Compound	Space group	Theory	Calculated band-gap energy [eV]
tetragonal TiCrIr₆	P4/mmm	PBEsol+DMFT	0.0